| Formula | Space group | System | Functional | Remark | Result |
|---|---|---|---|---|---|
| cubic lithium fluoride | #225 | decohesion between adjacent (111) planes, cut between atomic planes 1.15 Å apart, with Li outermost on one side and F on the other | r2SCAN+rVV10 on r2SCAN geometries | not checked against measurements; may depend on the slab's thickness | rigid work of separation (both faces together, unrelaxed) 10.24 J/m² |
| orthorhombic palladium monosilicide | #62 | decohesion between adjacent (100) planes, MnP-type structure, axes b < a < c, cut between atomic planes 0.83 Å apart, with Si outermost on both sides | PBEsol on rescaled r2SCAN geometries | not checked against measurements | rigid work of separation (both faces together, unrelaxed) 3.83 J/m²; peak traction (in rigid separation, estimated at r2SCAN's peak opening) 27.1 GPa |
| Cd | P63/mmc | cleavage on the (10-10) plane, cut between atomic planes 1.71 Å apart | RPBE on rescaled r2SCAN geometries | not checked against measurements | rigid work of separation (both faces together, unrelaxed) 0.702 J/m²; peak traction (in rigid separation, estimated at r2SCAN's peak opening) 5.21 GPa |
| orthorhombic disilicon dinitride oxide | #36 | decohesion between adjacent (100) planes, sinoite structure, axes c < b < a, a cut that shares one atomic plane's atoms between the two sides, with O outermost on both sides | r²SCAN | not checked against measurements; this cut was chosen for its relaxed work, and a flat one may break fewer bonds | rigid work of separation (both faces together, unrelaxed) 6.81 J/m²; peak traction (in rigid separation) 54.8 GPa; opening at the peak traction 0.45 Å; rigid work of separation per broken bond 5.67 eV |
| tetragonal titanium dioxide | #136 | decohesion between adjacent (001) planes, rutile-type structure, cut between atomic planes 1.48 Å apart, with Ti and O outermost on both sides | PBEsol on rescaled r2SCAN geometries | not checked against measurements | rigid work of separation (both faces together, unrelaxed) 5.13 J/m²; peak traction (in rigid separation, estimated at r2SCAN's peak opening) 38.8 GPa |
| CoAl | Pm-3m | cleavage on the (211) plane, cut between atomic planes 1.15 Å apart, with Co and Al outermost on both sides | RPBE on rescaled r2SCAN geometries | not checked against measurements; alternating moments, which are left out, would lower it | rigid work of separation (both faces together, unrelaxed) 4.86 J/m²; peak traction (in rigid separation, estimated at r2SCAN's peak opening) 31.4 GPa |
| NbP | I41md | cleavage on the (001) plane, NbAs-type structure, cut between atomic planes 1.91 Å apart, with Nb outermost on one side and P on the other | r2SCAN+rVV10 on r2SCAN geometries | not checked against measurements; r2SCAN probably overstates the clean faces' magnetism | rigid work of separation (both faces together, unrelaxed) 5.34 J/m²; peak traction (in rigid separation, estimated at r2SCAN's peak opening) 34.4 GPa |